With HISS, we obtain for Hf4MnPd3 (P4/mmm) a DOS within ~0.2 eV of EF of 0.469 states/eV per atom.
Calculations on VZr2S3Se3 (R3) with rev-vdW-DF2 yield a magnetization M of 0.12 Bohr magnetons per atom.
With HSE, we obtain for Sr3Mg2Ag2Bi4 (P-3m1) (+1.2% biaxial strain in the (0001) plane) a calculated VBM–CBM gap of 0.00 eV.
With GGA-PBEsol, we obtain for La2Mn2CSi2 (C2/m) a formation energy per atom of -0.57 eV/atom.
With vdW-DF2, we obtain for CdHg3ZnTe5 (R3m) a cell volume per atom of 38.9 Å³ per atom.
With GGA-PBEsol, we obtain for Ba2SH2 (I4/mmm) a K0 of 41 GPa.
Calculations on Na2TaVS4 (P-62m) with r²SCAN yield a calculated VBM–CBM gap of 0.36 eV.
With GGA-PBEsol, we obtain for Zr2Co3NiSi4 (C222) a formation energy per atom of -0.88 eV/atom.